* ZrHfO4 (space group #119): optB88-vdW mean electron effective mass 0.65 electron masses
* zincblende AgBr, under biaxial strain of +1.5% in the (001) plane: LDA mean electron effective mass 0.18 electron masses [experiment: unstrained AgBr (Fm-3m): electron mass = 0.29 m_e]